Task: estimate the r2SCAN+rVV10 result for an N atom (in FN; bonded to F, and to 3 Cu of the surface) of reacted NF3 (split into FN (on Cu) and 2 × F (on Cu)) on bare Cu(111) surface (areal coverage of 1.14 per square nanometer) (remark: other products may be lower).
Answer: nitrogen–fluorine bond length 1.41 Å, distance from N to the nearest surface Cu atom 1.88 Å, maximum bond length r$_{max}$(N–Cu_surf) 1.89 Å and perpendicular height above the outermost heavy atom of the adsorbate-free substrate 1.2 Å

Q: What does r2SCAN+rVV10 give for an N atom (bonded to 3 F, and to Al of the surface) of intact adsorbed NF3 on bare (10$\bar{1}$0) face of AlN (areal coverage of 1.08 per square nanometer) (remark: at best metastable, as a reacted form is lower)?
A: The nitrogen–fluorine bond length is 1.36 Å, the adsorbate–surface N–Al bond length is 2.27 Å and the perpendicular height above the outermost heavy atom of the adsorbate-free substrate is 2.0 Å.

Q: What does HSE06 at r2SCAN's lattice give for N on O's site next to interstitial F in alpha-quartz SiO2 (space group P3221) (charge 0, C1 symmetry)?
A: The N–F bond length at the defect is 1.411 Å.

Q: What does r2SCAN+rVV10 give for an N atom (in FN; bonded to F, and to 3 Ru of the surface) of reacted NF3 (split into FN (on Ru) and 2 × F (on Ru)) on 0.25 ML O(hcp)/Ru(0001)-(2×2) (areal coverage of 0.99 per square nanometer) (remark: other products may be lower)?
A: The nitrogen–fluorine bond length is 1.40 Å, the distance from N to the nearest surface Ru atom is 1.97 Å, the maximum bond length r$_{max}$(N–Ru_surf) is 1.99 Å and the perpendicular height above the outermost heavy atom of the adsorbate-free substrate is 0.1 Å.